1. Sb2Te2S(100) [Pnma, No. 62]: r²SCAN+rVV10 ionization energy 4.82 eV